{"formula": "3C-SiC(001)-2×1 with the rest of the surface covered by H", "case": "reaction NH3(g) → NH2* + H* (dissociative adsorption) at the two atoms of one dimer (bare Si and bare Si), A = 1.52 nm² per surface cell", "xc": "r2SCAN+rVV10", "new N-Si bond length in the product [Å]": 1.71, "new H-Si bond length in the product [Å]": 1.49}